1. Pr2Ni2In [P4/mbm]: r2SCAN meta-GGA width of the hyperbolic frequency range 0.00 eV, mean interband ε″ (800–2500 nm) 43
2. SnCo3Sc2 [P63/mmc]: r2SCAN meta-GGA width of the hyperbolic frequency range 0.00 eV, mean interband ε″ (800–2500 nm) 39
3. Zn2CuMg4 [R-3m]: r2SCAN meta-GGA width of the hyperbolic frequency range 0.00 eV, mean interband ε″ (800–2500 nm) 36
4. SnPd3Mg2 [R-3m]: r2SCAN meta-GGA width of the hyperbolic frequency range 0.00 eV, mean interband ε″ (800–2500 nm) 49
5. Al5InSc2 [Amm2]: r2SCAN meta-GGA width of the hyperbolic frequency range 0.00 eV, mean interband ε″ (800–2500 nm) 40
6. AuAg2Sr [R3m]: r2SCAN meta-GGA width of the hyperbolic frequency range 0.00 eV, mean interband ε″ (800–2500 nm) 34
7. Zn5Pd4Ca2 [Fmmm]: r2SCAN meta-GGA width of the hyperbolic frequency range 0.00 eV, mean interband ε″ (800–2500 nm) 43
8. Al4ZnPt3Ca2 [P-4m2]: r2SCAN meta-GGA width of the hyperbolic frequency range 0.00 eV, mean interband ε″ (800–2500 nm) 44
9. Cu5Ca2Si3 [Ibam]: r2SCAN meta-GGA width of the hyperbolic frequency range 0.00 eV, mean interband ε″ (800–2500 nm) 48
10. Zn7PdBa2 [P-4m2]: r2SCAN meta-GGA width of the hyperbolic frequency range 0.00 eV, mean interband ε″ (800–2500 nm) 45
11. Y8As3PS4 [R-3m]: r2SCAN meta-GGA width of the hyperbolic frequency range 0.00 eV, mean interband ε″ (800–2500 nm) 1.8
12. La8P3OS4 [R-3m]: r2SCAN+rVV10 width of the hyperbolic frequency range 0.00 eV, mean interband ε″ (800–2500 nm) 5.7